Calculated properties

According to ωB97M-V//ωB97X-D3(BJ), the gas-phase dissociation NiF(dmamp)⁻ → Ni(dmamp)⁻ + F (dmamp: 1-dimethylamino-2-methyl-2-propoxo) (remark: not checked against measurements; a ground state's spin is unsure) has an energy change on dissociation at 0 K of 5.86 eV.